PBEsol on HSE06 geometries run on m-hafnium oxide, N_O-Ba_Hf complex, charge +2, spin 1/2, on the O site with 3 Hf at a mean 2.08 Å, about C1 symmetry, nucleus: Hf with 6 O at 2.00 to 2.22 Å, 3.26 Å from the atom with the most spin (remark: the isotropic part lacks core polarization) finished: isotropic component of the ¹⁷⁷Hf hyperfine tensor = 5.53 MHz, dipolar ¹⁷⁷Hf hyperfine coupling constant T (A∥ = a_iso + 2T) = 1.49 MHz